Crystal; Functional; Bader charge on the adsorbate (net) [e]; Adsorbate-induced work function change, one adsorbate per 1.09 nm² [eV]; Highest harmonic wavenumber of the adsorbate [cm^-1]
CF on the (211) surface of iridium; rev-vdW-DF2; -0.38; 0.11; 1114